Crystal	Symmetry	Case	Functional	Thermopower S with 1e+18 carriers/cm³ at room temperature [μV/K]	Thermopower S with 1e+19 carriers/cm³ at room temperature [μV/K]	Thermopower S with 1e+20 carriers/cm³ at room temperature [μV/K]	Thermopower S with 1e+21 carriers/cm³ at room temperature [μV/K]
monoclinic Ca2PtSnO6	P2_1/c	holes	HSE06 + SOC	578	380	195	75